An O atom (bonded to 1 In and 2 Ga; 2.88 Å from the defect) at an O vacancy (charge 0; the missing O was bonded to 2 In, 1 Ga and 1 Zn; nearest metals Ga at 1.5 Å, Zn at 2.2 Å, In at 2.3 Å, In at 2.8 Å and Ga at 3.3 Å) in amorphous InGaZnO4 (cooled at 270 K/ps) was studied in r2SCAN (remark: such values missed their lab check; a learned potential made the glass), where its C_Q(¹⁷O) equals 5.95 MHz and its asymmetry ηQ of the quadrupole coupling tensor equals 0.34.